compound & space group & case & method & remark & result \\
\hline
LuPtSn & P31m & neutral V_Lu center, 27-atom cell & HISS & - & DOS near E_F (about ±0.4 eV) 0.348 states/eV per atom \\
SrPd2SnAs & Cmme & - & DFT-HSE06 & - & DOS near E_F (about ±0.4 eV) 0.381 states/eV per atom \\
La2CoSi & R3m & - & DFT-r2SCAN & - & DOS near E_F (about ±0.4 eV) 1.062 states/eV per atom \\
delta-WN & P-6m2 & Y substituting for W, 1 in 18 & DFT-PBEsol & - & DOS near E_F (about ±0.4 eV) 0.479 states/eV per atom \\
hexagonal ScRuSi & - & Sn_Si center (9-fold site), 1 in 9 & DFT-HSE06 & - & DOS near E_F (about ±0.4 eV) 0.149 states/eV per atom \\
Ba2Sr3Ga5Sn & P-6m2 & As_Sn center, 1 in 4 & DFT-PBEsol & doubtful & DOS near E_F (about ±0.4 eV) 0.349 states/eV per atom \\
V3Pd4 & P6/mmm & neutral Vac_V center, 28-atom cell & DFT-r2SCAN & - & DOS near E_F (about ±0.4 eV) 0.916 states/eV per atom \\
InMnTiS3 & Cmcm & neutral In interstitial, 36-atom cell & BEEF-vdW & not the ground state; doubtful & DOS near E_F (about ±0.4 eV) 0.481 states/eV per atom; maximum site-projected spin moment 2.920 μB \\
V2W3N5 & Cm & Cr_W center (site 2 of 3), 1 in 9 & DFT-PBEsol & - & DOS near E_F (about ±0.4 eV) 0.488 states/eV per atom; electron spin polarization in an energy window around E_F 4.15 %; cell spin magnetic moment 1.79 μB; maximum site-projected spin moment 1.408 μB \\
PtPd6Cu & P4/mmm & - & r2SCAN+SOC & - & DOS near E_F (about ±0.4 eV) 1.354 states/eV per atom \\
TaGe & P2_13 & Si_Ge center, 1 in 16 & DFT-PBEsol & - & DOS near E_F (about ±0.4 eV) 0.380 states/eV per atom \\
Nb6Ag3Hg & Amm2 & - & optB88-vdW & - & DOS near E_F (about ±0.4 eV) 0.627 states/eV per atom \\